crystal  symmetry  functional  E_form [eV per atom]
tetragonal InH2F  No. 123  GGA-PBEsol  -0.63